Computed values

the first transition state in the aqueous cleavage of the Si-O bond of Si(OSiH3)(OH)2-OSiH3 (a cluster model of SiO2) by water (4 further explicit waters, in pure water, associative path; at this point: Si-O forms) was studied in ωB97M-V/SMD//B3LYP-D4, where its Si(central)–O(leaving) Wiberg index equals 0.69, its central Si atomic charge (IAO) equals 1.89 e, its q<sub>IAO</sub>(leaving O) equals -1.02 e and its Si-O Wiberg bond order (forming bond) equals 0.22.